ScInBiO₂ (space group I4mm, tetragonal) was studied in vdW-DF (remark: doubtful: it includes the strain energy of another functional's geometry), where its E_f equals -1.8 eV per atom.
Zr₄CN (space group Cmmm, orthorhombic) was studied in PET-OMAD-S (machine-learned potential), where its E_f equals -1.1 eV per atom.
NaCa4B3N6 (space group Im-3m) was studied in LDA, where its E_f equals -1.5 eV per atom.
Al₃P₂As (space group Imm2, orthorhombic) was studied in PET-OMat-S (machine-learned potential), where its E_f equals -0.6 eV per atom.
Within MACE-MPA-0 (machine-learned potential), Hf₂Cu (space group P4/mmm, tetragonal) is found to have an E_f of -0.1 eV per atom.
Within PET-OMat-S (machine-learned potential), Rb₂NaTeH (space group P4/mmm, tetragonal) is found to have an E_f of -0.6 eV per atom.
Within PBEsol+D3, GaAlSTe₂ (space group Cc, monoclinic) is found to have an E_f of -0.5 eV per atom.
Within HSE06, RbCd₂BO₃Br₂ (space group R32, rhombohedral) is found to have an E_f of -1.7 eV per atom.
Within LDA, Rb₂TeO₄ (space group I4̄2m, tetragonal) is found to have an E_f of -1.5 eV per atom.
Within TM, HfRuIrGa (space group F4̄3m, cubic) is found to have an E_f of -0.8 eV per atom.
Within PBEsol, KAg₂Sb (space group Fm3̄m, cubic) is found to have an E_f of 0.0 eV per atom.
Zn₅Ag (space group P4/mmm, tetragonal) was studied in HSE06, where its E_f equals 0.0 eV per atom.
Within WC, KInSTe (space group Cc, monoclinic) (remark: doubtful: it includes the strain energy of another functional's geometry) is found to have an E_f of -0.8 eV per atom.
CaRh₃GaGe (space group P6̄m2, hexagonal) was studied in r2SCAN, where its E_f equals -0.7 eV per atom.
Ti₂PtAu (space group P4/mmm, tetragonal) was studied in HSE06 (remark: doubtful: it includes the strain energy of another functional's geometry), where its E_f equals -0.6 eV per atom.
Within LDA, ZrTiSi (space group I4/mmm) (remark: doubtful: it includes the strain energy of another functional's geometry) is found to have an E_f of -0.8 eV per atom.